{"compound": "Mg2CdHgZn2Te6", "space_group": "C2, No. 5", "method": "PBEsol", "computed band gap [eV]": 0.94}
{"compound": "Nb4VIr5", "space_group": "P4/mmm, No. 123", "method": "r2SCAN+SOC", "computed band gap [eV]": 0.00}
{"compound": "(110)-oriented TiPdCuIn surface", "space_group": "F-43m, No. 216", "system": "4.4 Å thick film", "method": "LDA", "computed band gap [eV]": 0.00}
{"compound": "B2 CaCd", "space_group": "Pm-3m, No. 221", "method": "LDA", "computed band gap [eV]": 0.00}
{"compound": "Y2MnSeS3", "space_group": "R-3m, No. 166", "method": "r2SCAN", "computed band gap [eV]": 1.13}
{"compound": "CdZn2O3", "space_group": "I-4m2", "method": "HSE06", "computed band gap [eV]": 1.70}
{"compound": "Pt2In3", "space_group": "P-3m1", "method": "r2SCAN", "computed band gap [eV]": 0.00}
{"compound": "MgLaZnIn2", "space_group": "I-4m2, No. 119", "method": "HSE06", "computed band gap [eV]": 0.00}
{"compound": "(11-20)-oriented In2Al2NP3 surface", "space_group": "P3m1, No. 156", "system": "9.6 Å thick film", "method": "PBEsol", "computed band gap [eV]": 0.84}
{"compound": "CoNi2Zn", "space_group": "R-3m", "system": "(11-20) surface, 6.3 Å film", "method": "PBEsol", "computed band gap [eV]": 0.00}
{"compound": "W2Sn2Te5S3", "space_group": "P1", "method": "HSEsol", "computed band gap [eV]": 0.00}
{"compound": "Ta3WMo", "space_group": "C2/m, No. 12", "method": "HSE06", "computed band gap [eV]": 0.00}
{"compound": "(001)-oriented Ru2O5 surface", "space_group": "C2/m, No. 12", "system": "9.7 Å thick film", "method": "r2SCAN+SOC", "computed band gap [eV]": 0.00}
{"compound": "(110)-oriented La5SiTe4 surface", "space_group": "I4/m, No. 87", "system": "14.2 Å thick film", "method": "r2SCAN", "computed band gap [eV]": 0.00}
{"compound": "In3Ga2PSb4", "space_group": "Imm2, No. 44", "method": "TASK", "computed band gap [eV]": 0.30}
{"compound": "TlMnSbI6", "space_group": "P312, No. 149", "method": "HISS", "computed band gap [eV]": 2.93}
{"compound": "Zn3SSeTe", "space_group": "Imm2", "system": "(100) surface, 4.0 Å film", "method": "rVV10", "computed band gap [eV]": 1.74}
{"compound": "(100)-oriented Mn2AlSi surface", "space_group": "I4/mmm, No. 139", "system": "3.7 Å thick film", "method": "HSE06", "computed band gap [eV]": 0.00}
{"compound": "(001)-oriented PtNi2 surface", "space_group": "I41/amd, No. 141", "system": "22.0 Å thick film", "method": "r2SCAN", "computed band gap [eV]": 0.00}
{"compound": "Zr4Ag", "space_group": "I4/m", "system": "(101) surface, 7.1 Å film", "method": "BEEF-vdW", "computed band gap [eV]": 0.00}
{"compound": "Pd3Sn4", "space_group": "P-1, No. 2", "method": "r2SCAN", "computed band gap [eV]": 0.00}
{"compound": "(100)-oriented Zr2Pt2Ga surface", "space_group": "C2/c, No. 15", "system": "13.3 Å thick film", "method": "r2SCAN", "computed band gap [eV]": 0.00}
{"compound": "Nb4W3Mo4", "system": "thin film exposing the (110) face, roughly 9 angstroms thick, using the ordered phase's crystallographic axes, outermost tungsten atoms replaced by cobalt", "method": "HSEsol", "computed band gap [eV]": 0.00}
{"compound": "(101)-oriented ZrCo2Ni4 surface", "space_group": "I4/mmm, No. 139", "system": "3.7 Å thick film", "method": "HSE06", "computed band gap [eV]": 0.00}
{"compound": "Ca2Au6Sb", "space_group": "P-3m1", "system": "(10-10) surface, 22.0 Å film", "method": "HISS", "computed band gap [eV]": 0.00}
{"compound": "(110)-oriented HgZnO2 surface", "space_group": "I-42d, No. 122", "system": "3.5 Å thick film", "method": "vdW-DF3-opt1", "computed band gap [eV]": 1.69}
{"compound": "CsKCa2Bi2", "space_group": "P4mm, No. 99", "method": "WC", "computed band gap [eV]": 0.89}
{"compound": "(101)-oriented InGaTe2 surface", "space_group": "I4/mcm, No. 140", "system": "13.0 Å thick film", "method": "PBEsol", "computed band gap [eV]": 0.00}
{"compound": "NiAu5Cu6", "space_group": "Cmmm, No. 65", "method": "HISS", "computed band gap [eV]": 0.00}
{"compound": "Ag4Cu", "system": "(001) film, about 11 Å thick ({103} on the underlying tetragonal axes), with Au for the outermost Ag", "method": "HISS", "computed band gap [eV]": 0.00}
{"compound": "CdSn2O2Br2", "space_group": "C2/m, No. 12", "system": "2D form, 1L", "method": "LDA", "computed band gap [eV]": 2.42}
{"compound": "(010)-oriented FePd5 surface", "space_group": "Cmmm, No. 65", "system": "11.4 Å thick film", "method": "PBEsol", "computed band gap [eV]": 0.00}